First-principles data

PBEsol gives As1 Ca4 Cd1 (space group P4/mmm) an incompressibility of 32 GPa.

r²SCAN gives In1 Na1 Se2 (space group I-42d) (on the lattice of NaGaSe2) (remark: without LO-TO splitting) a highest phonon wavenumber at q = 0 (without LO–TO splitting) of 258 cm^-1.

PBEsol gives O8 Pb1 Sr1 V2 (space group P-3) (remark: doubtful: two programs disagree under PBEsol) an incompressibility of 14 GPa.

r²SCAN gives Ba3 O7 Ti2 (space group Fmm2) (at 7.5 GPa) a static dielectric constant of 344.1.